DFT results

Compound; Space group; Theory; net magnetization [μB/atom]
CaYHf2N4; R-3m; r2SCAN meta-GGA; 0.00
ScTi4Ni4CuGe5; I-4, no. 82; HSE06 hybrid DFT; 0.00
ZnSnTeO6; P42nm, no. 102; r2SCAN meta-GGA; 0.00
LuMo5ReSe2S6; P1, no. 1; r2SCAN meta-GGA; 0.00
Hg2GaTe3I; Pmn21, no. 31; r2SCAN+rVV10; 0.00
K2HgCl4; Cmmm, no. 65; r2SCAN+rVV10; 0.00
RhPS; R3, no. 146; r2SCAN+rVV10; 0.00
Fe2Co; P-3m1, no. 164; r2SCAN meta-GGA; 2.45